Calculated properties

With PBEsol, we obtain for ordered Ba0.5Sr0.5Se0.75Te0.25 (#47) (-1% isotropic strain within the (001) plane) a me* of 0.36 m_0.

With LDA, we obtain for C4Cl4S3 (#2) a me* of 1.17 m_0.

Calculations on CsMg4SbAs2 (P4/mmm) with r2SCAN (remark: doubtful) yield a me* of 0.24 m_0.

Calculations on scheelite-type LuVO4 (I41/a) (+2.4% uniaxial strain along [100]) with r2SCAN yield a me* of 2.29 m_0.

Calculations on KNbO3 (Amm2) (+4.5% shear strain between [001] and [100]) with r2SCAN (remark: doubtful: the cells may differ in a second way, such as a distortion that only some of them made, so their differences needn't come from the stated change) yield a me* of 0.60 m_0.

Calculations on SnTiO4 (#9) with r2SCAN yield a me* of 3.71 m_0.

Calculations on C3H5P3O8 (#36) with rVV10 yield a me* of 1.29 m_0.

With rev-vdW-DF2, we obtain for LiAsO2 (#11) a me* of 0.84 m_0.

Calculations on ordered Ga0.375Al0.625P0.125As0.875 (#6) (uniaxial strain ∥ [001]: -1.6%) with r2SCAN yield a me* of 0.17 m_0.

Calculations on CdInGaGeN4 (#82) with r2SCAN yield a me* of 0.11 m_0.

With TASK, we obtain for cubic perovskite SrSiO3 a me* of 0.36 m_0.

With rSCAN, we obtain for RbCuF6 (#166) (remark: doubtful) a me* of 3.76 m_0.

Calculations on SbNO (#24) with r2SCAN yield a me* of 0.45 m_0.

Calculations on C16H4F6P2Se2 (#2) with PBEsol yield a me* of 3.81 m_0.

With PBEsol, we obtain for Cd2SnZn2Te5 (Cm) (Cm order with 53% unlike pairs) a me* of 0.52 m_0.

Calculations on ScTlF6 (#148) with PBEsol yield a me* of 0.88 m_0.

Calculations on CdSiP2 (I-42d) with TASK yield a me* of 0.35 m_0.

With revTPSS, we obtain for NaLiBeGeSe4 (I-4) (+0.5% uniaxial strain along [001]) a me* of 0.68 m_0.

With r2SCAN, we obtain for Be2Zn3Se5 (#160) a me* of 0.18 m_0.

Calculations on ordered Cd0.375Hg0.125Zn0.5Se (#160) with r2SCAN yield a me* of 0.08 m_0.

Calculations on Si2H2Cl4 (#14) with rev-vdW-DF2 yield a me* of 1.61 m_0.

With PBEsol, we obtain for In2AsPS6 (#59) a me* of 0.81 m_0.

With rVV10, we obtain for C10H4N2S2 (P-1) (+1% biaxial strain in the (010) plane) (remark: doubtful) a me* of 2.15 m_0.

Calculations on C3H9ClSn (#11) (under an applied pressure of 2 GPa) with LDA yield a me* of 1.32 m_0.